{"formula": "SiF3-NHSiH3 + H3O⁺ acid hydrolysis reaction in water (Si–N cleavage, silicon nitride cluster model)", "case": "6 additional explicit water molecules, 1 M etchant, associative mechanism", "xc": "PBE0-D3(BJ)/SMD//B3LYP-D4", "remark": "this method missed its lab check; ωB97M-V's Si-N barriers are far below those from measured etch rates", "Gibbs energy of activation at 25 °C taken as the largest increase from the reactants or any preceding minimum [kJ/mol]": 38.6, "lg(k/s⁻¹) per bond from Eyring theory at 25 °C and c(etchant) = 1 mol/L": 6.0}
{"formula": "near-interfacial V_O defect with one N atom added, a-SiO2 on a-InGaZnO4", "case": "in the amorphous InGaZnO4, 6.3 Å away from interface 2", "xc": "TASK", "remark": "one site in one model; the glass itself may hold the carrier; includes a wider rearrangement of the stack; an unsure charge correction; its depth differs with its charge; the same calculation in HSE06 missed its lab check", "+5/+4 trap level above the valence band edge of amorphous InGaZnO4 [eV]": 0.78, "+4/+3 trap level above the valence band edge of amorphous InGaZnO4 [eV]": 0.70}
{"formula": "monoclinic gallium(III) oxide", "case": "zinc–lithium complex (Zn_Ga–Li_Ga), charge 0, spin 1/2, on the Ga site with 4 O at a mean 1.84 Å and the Ga site with 4 O at a mean 1.84 Å, about C1 symmetry, nucleus: Ga with 6 O at 1.96 to 2.09 Å, 3.28 Å from the atom with the most spin", "xc": "DFT-HSE06", "atomic spin population (Voronoi partitioning) [electrons]": -0.002, "PAW-sphere s spin population of the atom [electrons]": -0.002, "p-projected spin magnetization within the atom's PAW sphere [electrons]": -0.002, "integrated d spin density inside the atomic PAW sphere [electrons]": 0.001}
{"formula": "bare bixbyite Y2O3(111)", "case": "surface Y atom (bonded to 5 O, and to 2 O of the adsorbate; 1.1 Å below the adsorbate-free surface's top heavy atom) beside reacted hexafluoroacetylacetone (enol) (split into C5HF6O2 (on Y) and H (on O)), coverage 0.52 per nm²", "xc": "PBEsol ΔSCF on r2SCAN+rVV10 geometries", "remark": "its lab check passed, but had no case like this; its calibration, in a metal, may not carry over; other products may be lower; less sure for a transition metal in a compound", "BE(Y 3d5/2) relative to E_vac of the surface prior to adsorption (single-line experimental calibration) [eV]": 160.96}
{"formula": "adsorbed N2H4 on Rh(111) (cyclopentadienyl precoverage 1.9 nm⁻²)", "case": "1.57 nm² surface supercell", "xc": "rev-vdW-DF2", "net adsorbate charge (Bader partitioning of the electron density) [e]": 0.16, "ΔΦ (after minus before adsorption) [eV]": -0.13, "highest-frequency harmonic mode of the adsorbate [cm⁻¹]": 3383}
{"formula": "zircon-type hafnium orthosilicate", "case": "vacancy–aluminum complex (V_O–Al_Si), charge 0, spin 1/2, about Cs symmetry, nucleus: Hf with 8 O at 2.11 to 2.28 Å, 3.63 Å from the atom with the most spin", "xc": "r2SCAN on HSE06 geometries", "atomic spin population (Voronoi partitioning) [electrons]": 0.007}
{"formula": "fluorinated rutile SnO2(110) (9.3 F/nm²)", "case": "reaction Sn(N2H4)2* + 4 F* → Sn vacancy + SnF4(N2H4)2(g) at a top Sn atom (originally bonded to 5 O and 1 F), surface unit cell of 1.29 nm²", "xc": "r2SCAN+rVV10", "remark": "not checked against measurements; a state may be metastable; sensitive to the slab's thickness", "E_des(etch product) [eV]": 4.13}
{"formula": "α-cristobalite SiO2(101) surface with 4.9 single silanol groups per nm²", "case": "band of the O-H stretch of weakly hydrogen-bonded OH bonded to Si (the lower in wavenumber of 2 such; one mode per cell) at the reacting site after the step O-H* + BCl3 → O-BCl2* + HCl, 1.6 nm² supercell", "xc": "DFT-PBEsol", "remark": "the product may have lower forms", "average interatomic distance in the bonds that stretch [Å]": 0.983}
{"formula": "a-In–Ga–Zn–O with cation ratio In:Ga:Zn = 3:1:1", "case": "O atom (of a hydroxyl; neighbours Zn at 1.94 Å (which has 4 O), In at 2.29 Å (5 O), In at 2.33 Å (6 O); H at 0.969 Å; 0.97 Å from the defect) at interstitial H (charge +1; as a hydroxyl; nearest metals Zn at 2.3 Å, Zn at 2.5 Å, In at 2.6 Å, In at 2.8 Å and In at 2.8 Å), broadening width 1 eV, energies corrected to reproduce the experimental peak in ZnO", "xc": "LAK with a full core hole on r2SCAN geometries", "remark": "not checked against measurements; a learned potential made the glass; includes a lasting rearrangement of the glass", "cross section at the 1st of 3 maxima in the O K-edge NEXAFS spectrum [Mb]": 1.42, "σ_peak (O K-edge, 2nd of 3 peaks) [Mb]": 0.76, "oxygen K-edge X-ray absorption cross section at peak 3 of 3 [Mb]": 0.58}
{"formula": "Ruddlesden-Popper phase Sr4Ti3O10 with 2 La-for-Sr and 2 Sc-for-Ti substitutions per 2 formula units", "case": "lowest-energy arrangement found, stress-free, space group P1, axes of the ideal Ruddlesden-Popper cell with a ≤ b, single domain at 0 K, clamped strain", "xc": "DFT-PBEsol", "remark": "the same calculation in r2SCAN+rVV10 missed its lab check; the Ruddlesden-Popper cell can't hold tilts that may lower it; the cell is polar, so this may be a frozen ferroelectric's response", "effective dielectric constant along the a axis over a ±1 MV/cm field range": 87.2, "field-induced polarization along a at 1 MV/cm (stiffer sense) [μC cm⁻²]": 5.67, "volumetric energy density on charging to 1 MV cm⁻¹ in the dielectrically stiffer sense along a [J/cm³]": 2.57, "induced polarization P_ind (1 MV/cm, E ∥ a, softer sense) [μC cm⁻²]": 9.59, "energy-storage density W at E = 1 MV/cm (E ∥ a, softer sense) [J/cm³]": 4.16}
{"formula": "InGaZnO4 (R3m) with Sn on 4% of the Zn sites (4.9×10²⁰ cm⁻³)", "case": "crystal with Ga and Zn in separate layers, periodic array of neutral dopants, at the undoped r2SCAN lattice, no spin-orbit coupling", "xc": "DFT-r2SCAN", "remark": "not checked against measurements", "unfolded-band spectral weight at k_F [%]": 64, "projection of the band onto Sn atoms at the Fermi surface [%]": 7.3, "host band weight on the substitution site before doping (at the Fermi surface) [%]": 0.3}
{"formula": "borosilicate glass with four B for every 15 Si, containing one interstitial Rh atom", "case": "charge state +1, E_F at midgap, averaged over the lowest-energy site of each cell", "xc": "DFT-r2SCAN", "remark": "not checked against measurements; the glass is a bond-switching model", "solution energy with respect to elemental bulk Rh [eV]": 3.85, "solution energy relative to a free Rh atom [eV]": -1.56}